Computed values

Crystal	Space group	System	Theory	Remark	Result
ordered In0.5Ga0.5Sb0.5As0.5	No. 160	Pb at the In position, sublattice concentration 1/7	DFT (r2SCAN)	doubtful	density of states within about 0.4 eV of the Fermi level 0.174 states/eV per atom
(10-10) manganese bismuth surface	No. 194	slab thickness = 7.3 Å	PET-OMat-S (machine-learned potential)	-	surface energy 0.63 J/m2
TaRu	R-3m	(11-20) surface, 8.7 Å film	DFT-LDA	-	density of states within about 0.2 eV of the Fermi level 1.080 states/eV per atom
ordered Ga0.5Al0.5As0.25Sb0.75	No. 8	-	DFT (PBEsol)	-	lattice constant a 14.10 Å; lattice constant b 4.260 Å; lattice constant c 7.362 Å; density 4.836 g/cm³; mean distance to the nearest neighbour 2.554 Å; β of the conventional cell 100.2 °